Simulation summary

HSE06 run on tetragonal Pb2PtLaSi (space group I4mm), [110] axis strained by +2.4%, remaining dimensions unchanged finished: density of states N(E) averaged over approximately EF ± 0.2 eV = 0.267 states/eV per atom
HSE06 run on Ni2CuSn (space group Fm-3m), -2% biaxial strain in the (111) plane finished: density of states N(E) averaged over approximately EF ± 0.2 eV = 0.357 states/eV per atom, average electron speed at the Fermi level = 9.230 10⁵ m/s, strain energy per atom = 10.60 meV/atom, half-trace of the in-plane stress tensor (compression negative) = -6.742 GPa
HSE06 run on K2NaLaF6 (space group I4/m) finished: V/N = 18.2 A^3/atom
MS-B86bl run on orthorhombic In3B5N6As2 (space group Pmm2) finished: density of states N(E) averaged over approximately EF ± 0.4 eV = 0.307 states/eV per atom
r2SCANh run on triclinic ordered Sr0.5Ca0.5Mg2Al2N4 (space group P1), +2.25% (001) biaxial strain, out-of-plane dimension fixed finished: computed bandgap = 3.39 eV
HSE06+D3(BJ) run on rhombohedral ZrTeFI (space group R3m), in the ZrTeHI lattice finished: computed bandgap = 0.52 eV
PBEsol run on cubic ZrO2 (space group Fm-3m) finished: Voigt-Reuss-Hill Poisson ratio ν_VRH = 0.311, speed of sound (longitudinal, polycrystalline) = 7.989 km s⁻¹, transverse elastic wave velocity in the polycrystal = 4.188 km s⁻¹, ΘD (elastic) = 630.0 K; vs experiment: Poisson's ratio = 0.31 (cubic, 298 K); ZrO2 (phase not stated): longitudinal speed of sound = 7020 m/s (ceramic, sample density 5.70 g/cm3), transverse speed of sound = 3660 m/s, or 3.66 km/s (ceramic, sample density 5.70 g/cm3)
HSE06 run on tetragonal CrLaCl2F4 (space group I4/mmm), collinear AFM, moments changing sign from one (101) plane to the next finished: computed bandgap = 4.42 eV